carbon-bridged OSG (SiCOH) with bridging CH$_{2}$:O = 1:3 (model Si$_{32}$C$_{16}$O$_{48}$H$_{32}$), reaction Si-C + HCl → Si-Cl + H-C of one molecule with one Si-C bond, attack on Si bonded to 3 O and 1 C, cleaving one typical 1.84 Å bond to C that carries 2 H and 2 Si, at 105°, 106° and 132° to that bond by transition-state theory on r²SCAN+rVV10 (remark: not checked against measurements; the glass is a bond-switching model; may be several orders of magnitude too high; no tunnelling or back reaction) -> decadic logarithm of the rate coefficient in s⁻¹ for a molecule in the site neighbouring the bond at 25 °C -23.4, common logarithm of the rate per bond in s⁻¹ at sorption equilibrium with 1 bar of gas at 25 °C -24.3
inward hopping of H at the Al termination of Al$_{3}$Ta(110), H coverage 1.4 atoms/nm², from the most stable surface site to the most stable subsurface site up to 2.15 Å deep, tunneling neglected by r²SCAN+rVV10 + harmonic transition-state theory on rescaled rev-vdW-DF2 geometries and vibrations (remark: not checked against measurements) -> log₁₀[k(200 °C)/s⁻¹] 4.2, log₁₀[k(300 °C)/s⁻¹] 5.8, log₁₀[k(400 °C)/s⁻¹] 6.8
inward diffusion of B at the Si-terminated TaSi2(10-12) surface, 1.0 B atoms/nm², from its most stable site on the surface to that up to 2.15 Å deep by BEEF-vdW + harmonic transition-state theory on rescaled rev-vdW-DF2 geometries and vibrations (remark: not checked against measurements) -> log₁₀[k(200 °C)/s⁻¹] -0.7, log₁₀[k(300 °C)/s⁻¹] 1.7, log₁₀[k(400 °C)/s⁻¹] 3.4
the gas-phase reaction CH2ICHO → CH2CO + HI by transition-state theory on r²SCAN-D4//ωB97M-V with Lindemann falloff (remark: the same calculation in ωB97M-V missed its lab check on main-group rates) -> log10 of the rate coefficient in s⁻¹ at 300 °C with N$_{2}$ as bath gas at 100 Pa -1.8